Simulation summary

* Sc3IrRhPb in I4/mmm, I4/mmm order with 100% unlike pairs: GGA-PBEsol density of states within about 0.4 eV of the Fermi level 0.567 states/eV per atom
* tetragonal NiIn5 in P4/mmm: r2SCAN meta-GGA energy of formation 0.0 eV/atom